Simulation summary

- HgCd₃Zn₂Te₂Se₄ (001) (P4̄m2): r2SCAN+rVV10 (remark: may be polar) surface energy 1.2 J/m²
- LuAcS₃ (Pnma): r2SCAN+rVV10 modulus of rigidity 43 GPa, Young modulus 109 GPa
- Bi₁₆TiSi₁₁O₄₇(O₂) (P1): HSE06 volumetric mass density 6.53 g/cm³
- La4Zn2O (I4/mmm): r2SCAN+rVV10 modulus of rigidity 23 GPa, Young modulus 61 GPa
- Cu2MgSiSe3S (Pmn21), carriers: holes: HSE06 with spin-orbit coupling where it matters, averaged at 300 K, over all directions HSE06 mean hole effective mass mh* 0.88 m₀
- Bi₂TeS₂ (P321): rev-vdW-DF2 V/N 30 Å³ per atom
- La₄MgNi (F4̄3m): r²SCAN ΔEf -0.2 eV/atom
- NaMgZnBeScSe₅ (P1): HSE06 theoretical minimum direct energy gap 2.33 eV
- Ba₃Sb₂Te₆ (R3̄c): r²SCAN ΔEf -1.1 eV/atom
- PdAsP (P213): r²SCAN volumetric mass density 6.92 g/cm³, formation energy with respect to competing phases 47 meV per atom, E_coh per atom 3.83 eV/atom, DOS(EF) 0.05 per eV per atom
- CuAg₅ (0001) (P6̄2m): the study of adsorption in HSE06+D4 (starting from r2SCAN's structures) E_ads(H) from HSE06+D4 -0.09 eV, energy of adsorption of CO from the D4-corrected HSE06 hybrid functional -0.85 eV, ΔΔE_ads(H − CO) with the D4-corrected HSE06 hybrid functional 0.75 eV
- silver(I) tricyanomethanide (Ima2): r2SCAN+rVV10 magnetization M 0.0 μ_B/atom
- Ta₂WCo₃Ga₂As (310) (C222), spin polarization neglected: r²SCAN (remark: may be polar) surface energy 2.7 J/m²
- La₂ZnO₂Te₂ (P4₂/nmc): HSE06 theoretical minimum direct energy gap 2.73 eV, theoretical band-gap energy (incl. SOC) 2.23 eV
- Ba3BeO3(O2) (Pmma): r²SCAN V/N 17 Å³ per atom
- CaIrSi (P4/nmm): r²SCAN modulus of rigidity 58 GPa, Young modulus 140 GPa